## CoSbO3 (space group P2_1/c)
r²SCAN+U+rVV10 results
maximum magnetic moment on an individual atom: 2.60 μB
magnetization: 0.00 T
E(lowest non-FM order) − E(FM): -26 meV per magnetic atom

## ZrSbF7 (space group Cmme)
r²SCAN+rVV10 results
modulus of rigidity (G): 20 GPa
Young's modulus (Y): 54 GPa